DFT results

compound; symmetry; system; theory; H···O distance to the nearest acceptor that the O–H bond points toward [Å]; O···O separation in the O–H···O contact with the nearest acceptor that the bond faces [Å]; ∠O–H···O (nearest acceptor faced by O–H) [°]
wurtzite beryllium oxide; P6₃mc; V_{Be}–Hᵢ pair, charge 0, C1 symmetry, atom: the defect's H, with 1 O as neighbours; r2SCAN meta-GGA; 2.04; 2.81; 133